Simulation summary

| Compound | measured | Theory | Calculated density [g/cm3] | Average distance from each atom to its closest neighbor [angstrom] | Lattice parameter a [angstrom] | Average distance from the Ta site to its 6 nearest neighbors [angstrom] |
|---|---|---|---|---|---|---|
| paraelectric LiTaO₃ | a = 5.22, c = 13.763 Å (trigonal); LiTaO3 (trigonal, R3c): density 7.454 g/cm³ (298 K, X-ray density) | LDA | 7.691 | 1.931 | 5.109 | 1.960 |